{"compound": "Pb4SnTe5", "space_group": "Immm, no. 71", "system": "(100) face, 6.8 Å film", "method": "LDA", "remark": "doubtful: it includes the strain energy of another functional's geometry", "specific surface energy [J m⁻²]": 0.59}
{"compound": "MgRh2Ni", "space_group": "I-4m2", "system": "(100) surface, 7.5 Å film", "method": "LDA", "remark": "doubtful: it includes the strain energy of another functional's geometry", "specific surface energy [J m⁻²]": 2.09}
{"compound": "AgSnSb", "space_group": "F-43m, no. 216", "system": "(110) face, 7.1 Å film", "method": "HISS", "remark": "doubtful: it includes the strain energy of another functional's geometry", "specific surface energy [J m⁻²]": 0.43}
{"compound": "ScIn3GaN5", "space_group": "Imm2", "system": "(100) surface, 5.2 Å film", "method": "PBEsol", "remark": "doubtful: the cells may differ in a second way, such as a distortion that only some of them made, so their differences needn't come from the stated change", "specific surface energy [J m⁻²]": 1.56}